rock-salt lead monoselenide in Fm-3m, #225, copper at an interstitial site (Cu_i), μi = μi(pure element) for every species | rev-vdW-DF2 with HSE06 band edges (remark: a lower state may be missing; not checked against measurements) | formation energy with the Fermi level at midgap: 0.86 eV | favoured charge state with the Fermi energy at the middle of the band gap: 1 e